Simulation summary

HSE06 predicts that a Br substitutional on Se in Er₂MgSe₄ (Fd3̄m) (remark: 4f levels left out) has a charge-state transition level (0/+) referenced to the VBM of 2.15 eV and a charge-state transition level (0/+) under the CBM of 0.03 eV. r2SCAN gives the (011) ordered Mg₀.₂₅Zn₀.₇₅S surface (Pm) (terminated by Zn₂S₂ over MgZnS₂, from the bulk band edges) an E_vac − E_VBM of 6.6 eV.